Calculated properties

| formula | system | theory | result |
|---|---|---|---|
| product complex of the gas-phase protolysis Co(Me-amd)2 + HI → Co(Me-amd)I + HMe-amd | quartet; HMe-amd: N,N'-dimethylacetamidine, Me-amd: N,N'-dimethylacetamidinate | ωB97X-D3(BJ) | Co–N separation for the bond that undergoes scission in the reaction 2.03 angstrom; Co–N Mayer BO (bond cleaved in the reaction) 0.53; H–I separation for the bond that undergoes scission in the reaction 2.52 angstrom; H–I Mayer BO (bond cleaved in the reaction) 0.16; Co-I bond distance (bond that forms during the reaction) 2.57 angstrom; Mayer bond order of the new Co–I bond made by the reaction 0.76 |
| protolysis CoCl<sub>2</sub> + HN(CH<sub>3</sub>)<sub>2</sub> → Co(N(CH<sub>3</sub>)<sub>2</sub>)Cl + HCl (gas phase) | - | ωB97X-D3(BJ) | interatomic distance R(Co-N) of the newly created bond in the first product 1.80 angstrom; Mayer bond order (MBO) of the newly formed Co–N bond in the first product 1.05; Hirshfeld charge of Co in the first product 0.43 e; r(H–Cl) for the bond formed in the second product 1.28 angstrom; H–Cl Mayer bond order in the second product (new bond) 0.99 |